Computed values

We ran PBEsol ΔSCF on r2SCAN+rVV10 geometries on a surface Mo atom (bonded to 10 Mo, and to 2 Cl and P of the adsorbate; 0.3 Å above the adsorbate-free surface's top heavy atom) beside reacted PCl3 (split into P (on Mo) and 3 × Cl (on Mo)) on clean (110) surface of molybdenum (coverage 0.89 per nm²) (remark: its lab check passed, but had no case like this; other products may be lower) and found that its Mo 3d5/2 core-level binding energy relative to EF (calibrated against one experimental peak) is 227.99 eV and its Mo 3d5/2 CLS relative to the substrate component is 0.09 eV.